We ran LAK on r2SCAN geometries on a Zn atom (bonded to 4 O at 1.84 to 2.46 Å) in a-Ga-Zn-O (cation ratio Ga:Zn = 1:5) (non-defective cell, melt-quench realization 4) (remark: such values missed their lab check; a learned potential made the glass) and found that its quadrupole coupling C_Q of ⁶⁷Zn is 47.9 MHz.
When a Zn atom (with a share of the trapped electrons; neighbours O at 1.96, 1.99 and 2.02 Å; nearest metal Zn at 2.49 Å; 4.01 Å from the defect) at interstitial H (charge -1; as a hydroxyl; nearest metals Zn at 2.5 Å, Zn at 2.6 Å, Zn at 2.6 Å, In at 2.7 Å and In at 2.7 Å) in a-In-Zn-O (cation ratio In:Zn = 1:2) is calculated with r2SCAN (remark: such values missed their lab check; a learned potential made the glass; it may ionize in a larger cell; metals trap two of the electrons, and in HSE06 such forms are almost never as stable as charge +1; includes a lasting rearrangement of the glass), the quadrupole coupling C_Q of ⁶⁷Zn is -14.8 MHz and the field-gradient asymmetry η is 0.74.
When a Zn atom (bonded to 4 O; 3.17 Å from the defect) at an O vacancy holding two H (charge 0; as two H on metals; the missing O was bonded to 1 Ga and 3 Zn; nearest metals Ga at 1.8 Å, Zn at 2.1 Å, Zn at 2.2 Å, Zn at 3.1 Å and Zn at 3.2 Å) in amorphous Ga-Zn oxide (Ga:Zn = 1:2) is calculated with LAK on r2SCAN geometries (remark: such values missed their lab check; a learned potential made the glass; includes a lasting rearrangement of the glass), the quadrupole coupling C_Q of ⁶⁷Zn is -20.6 MHz.